NbSnS2Se2 [P3m1, #156] by r²SCAN+D3(BJ) => D(E) averaged from about 0.2 eV below to about 0.2 eV above EF 0.395 states/eV per atom
FeAu7 [I4/mmm, #139] by PBEsol => formation energy from the elements 0.1 eV per atom
Ge5Si [Imm2, #44], -0.75% biaxial strain in the (001) plane by LDA => average volume per atom 21 Å^3/atom
ordered ZnSn0.5Ge0.5O3 [R3, #146] by PBE => formation energy from the elements -1.5 eV per atom
θ-Al2O3 [C2/m, #12], +2% biaxial strain in the (001) plane by PBE => total energy per atom referenced to zero strain 9.258 meV/atom, average of the two in-plane principal stresses (tension taken as positive) 7.575 GPa
Cd4Sn3Pb [I-42m, #121] by PBEsol => D(E) averaged from about 0.2 eV below to about 0.2 eV above EF 0.563 states/eV per atom
NiSi2 [Fm-3m, #225] by r²SCAN => DOS(EF) 0.268 states/eV per atom, average electron speed at the Fermi level 6.729 10⁵ m/s
HfSiC2 [R3m, #160] by PBE => cell parameter a 3.311 Å, unit-cell edge length c 16.80 Å, volumetric mass density 7.201 g cm⁻³, mean nearest-neighbour distance 1.976 Å